First-principles data

We ran rev-vdW-DF2 on atomic O adsorbed on Mo(110) precovered with 5.3 Cl per nm² (1.12 nm² cell) and found that its net Bader charge on the adsorbate is -1.04 e, its work function change on adsorption is 0.08 eV and its highest harmonic wavenumber of the adsorbate is 532 cm-1. When SiHN(C(CH3)(NCH3))(CH3) adsorbed on Rh(111) is calculated with rev-vdW-DF2 (remark: some starts fell apart, so it may be short-lived), the net Bader charge on the adsorbate is 0.69 e, the work function change on adsorption (one adsorbate per 1.01 nm²) is -1.64 eV and the highest harmonic wavenumber of the adsorbate is 3086 cm-1. We ran r²SCAN+rVV10 on NbCl$_5$ on clean α-Al$_2$O$_3$(0001) (molecular adsorption, coverage 0.73 nm⁻²) (remark: at best metastable, as a reacted form is lower in r2SCAN+rVV10) and found that its net Bader charge on the adsorbate is -0.50 e and its vacuum level shift on adsorption is 0.82 eV. We ran rev-vdW-DF2 on CH$_2$CHCH$_2$* on Ni/Si-terminated NiSi(111) and found that its net Bader charge on the adsorbate is -1.73 e, its work function change on adsorption (one adsorbate per 1.16 nm²) is -0.40 eV and its highest harmonic wavenumber of the adsorbate is 2984 cm-1. We ran rev-vdW-DF2 on CH₃CH₂C(O)CHCCHC adsorbed on the Ru (0001) facet and found that its net Bader charge on the adsorbate is -1.21 e, its work function change on adsorption (one adsorbate per 1.02 nm²) is -0.77 eV and its highest harmonic wavenumber of the adsorbate is 3022 cm-1. We ran r²SCAN+rVV10 on aniline adsorbed on amorphous SiO2 with 2.1 OSiMe3 and 2.1 OH per nm² (molecular adsorption, coverage 0.69 nm⁻²) (remark: distant slab atoms move, so it may depend on the cell's size; one small patch, and a learned potential made the glass; the surface is metastable, as it has a lower form) and found that its net Bader charge on the adsorbate is 0.06 e and its vacuum level shift on adsorption is -0.28 eV. We ran rev-vdW-DF2 on H2 adsorbed on Ir(111) precovered with 6.8 I per nm² (1.03 nm² cell) (remark: an adsorbed state may be short-lived) and found that its net Bader charge on the adsorbate is -0.01 e, its work function change on adsorption is -0.03 eV and its highest harmonic wavenumber of the adsorbate is 4276 cm-1. We ran r²SCAN+rVV10 on F$_2$ on chlorinated m-HfO$_2$($\bar{1}$11) with 2.3 on-top and 6.9 bridge-bonded Cl per nm² (molecular adsorption, coverage 0.76 nm⁻²) (remark: at best metastable, as a reacted form is lower in r2SCAN+rVV10) and found that its net Bader charge on the adsorbate is -0.29 e and its vacuum level shift on adsorption is 0.33 eV. We ran rev-vdW-DF2 on atomic chlorine adsorbed on the Si-terminated (110) surface of Mo$_3$Si with 3.0 preadsorbed C$_6$H$_6$ per nm² (in-plane cell area 2.03 nm²) and found that its net Bader charge on the adsorbate is -0.61 e, its work function change on adsorption is 0.12 eV and its highest harmonic wavenumber of the adsorbate is 232 cm-1. When atomic Cl adsorbed on diamond(100)-(2×1), with one H on each dimer atom (coverage 0.99 per nm²) is calculated with r²SCAN+rVV10 (remark: the gap nearly closes, so it's sensitive to the cell and method), the net Bader charge on the adsorbate is -0.46 e, the vacuum level shift on adsorption is 1.60 eV and the magnitude of the adsorbate's Hirshfeld spin moment is 0.44 μB. When Mo(NH2)(HI)I3 adsorbed on Mo/N-terminated β-Mo2N(001) is calculated with rev-vdW-DF2 (remark: the program warned about an electronic state; some starts fell apart, so it may be short-lived), the net Bader charge on the adsorbate is -0.96 e, the work function change on adsorption (one adsorbate per 1.08 nm²) is -0.54 eV and the highest harmonic wavenumber of the adsorbate is 3379 cm-1. We ran rev-vdW-DF2 on the cyclic surface species cyclo[CCCH$_2$CHCHCHCHCH] on the mixed aluminum/iridium-terminated IrAl(110) face and found that its net Bader charge on the adsorbate is -0.97 e, its work function change on adsorption (one adsorbate per 1.02 nm²) is -0.87 eV and its highest harmonic wavenumber of the adsorbate is 3049 cm-1. When acetic acid adsorbed on fluorinated wurtzite ZnO(10-10), with 11.9 F per nm² (molecular adsorption, coverage 0.75 nm⁻²) is calculated with r²SCAN+rVV10 (remark: the surface is metastable, as it has a lower form), the net Bader charge on the adsorbate is 0.03 e and the vacuum level shift on adsorption is -0.56 eV. When MoO$_2$Cl$_2$ on the fully Si–CH$_3$ terminated Si(111) surface (molecular adsorption, coverage 0.87 nm⁻²) is calculated with r²SCAN+rVV10 (remark: the gap nearly closes, so it's sensitive to the cell and method), the net Bader charge on the adsorbate is -0.08 e and the vacuum level shift on adsorption is 0.51 eV. We ran rev-vdW-DF2 on H$_2$ adsorbed on the Al-terminated RuAl(100) surface pre-covered by 14.9 F nm⁻² (in-plane cell area 1.07 nm²) (remark: the surface itself rearranges) and found that its net Bader charge on the adsorbate is 0.01 e, its work function change on adsorption is -0.05 eV and its highest harmonic wavenumber of the adsorbate is 4288 cm-1. When the H adatom on Si-terminated tetragonal MoSi$_2$(112) at an initial F coverage of 14.5 nm⁻² (in-plane cell area 1.24 nm²) is calculated with rev-vdW-DF2 (remark: the surface itself rearranges; the layer has a lower arrangement that the search missed; may include a further rebuilding of the surface), the net Bader charge on the adsorbate is -0.33 e, the work function change on adsorption is -0.09 eV and the highest harmonic wavenumber of the adsorbate is 1786 cm-1. We ran r²SCAN+rVV10 on TaF5 adsorbed on hydroxylated monoclinic ZrO2(-111), with 4.5 bridging OH per nm² (coverage 0.75 per nm², intact) (remark: a bond of the surface opens) and found that its net Bader charge on the adsorbate is -0.34 e and its vacuum level shift on adsorption is 0.88 eV. We ran rev-vdW-DF2 on atomic Ni adsorbed on Al/Ni-terminated NiAl(110) precovered with 7.5 AlCl per nm² (in-plane cell area 0.94 nm²) and found that its net Bader charge on the adsorbate is -1.64 e, its work function change on adsorption is 0.19 eV and its highest harmonic wavenumber of the adsorbate is 202 cm-1. We ran r²SCAN+rVV10 on N2 adsorbed on β-Si3N4(0001) with 6.0 NH2 and 6.0 NH per nm² (coverage 0.67 per nm², intact) and found that its net Bader charge on the adsorbate is -0.02 e and its vacuum level shift on adsorption is 0.04 eV.